Formula & Space group & Method & Result \\
\hline
O₆Sr₃V & Cm, #8 & HSE06 & calculated minimum direct band gap 2.51 eV; density 4.05 g cm⁻³; decomposition energy (negative if stable) 75 meV/atom \\
Na2H(BH4) & R3m & HSE06 & calculated minimum direct band gap 4.79 eV \\